| crystal | space group | theory | electron band mass [m₀] |
|---|---|---|---|
| Ba<sub>4</sub>SbI<sub>2</sub>Cl<sub>3</sub> | #8 | r2SCAN+D3(BJ) | 0.49 |
| LiZn2GaSe4 | I-42m | HSE06 | 0.18 |